Simulation summary

When an O atom (bonded to 1 In and 2 Ga; to 2 In and 2 Ga without the defect; 3.88 Å from the defect) at interstitial H (charge -1; as a hydroxyl; nearest metals In at 2.5 Å, In at 2.7 Å, Zn at 2.8 Å, In at 2.8 Å and In at 3.1 Å) in reduced-density amorphous InGaZnO₄ (ρ = 5.24 g cm⁻³) is calculated with r²SCAN (remark: not checked against measurements; a learned potential made the glass; metals trap two of the electrons, and in HSE06 such forms are almost never as stable as charge +1; includes a lasting rearrangement of the glass; without the cell's charged background, about 0.2 eV higher per unit of positive charge; with the core hole its sign may differ), the initial-state O 1s binding-energy shift (relative to its element's mean in the defect-free film) is -0.39 eV and the initial-state O 1s binding-energy shift (relative to the same atom without the defect) is -0.86 eV.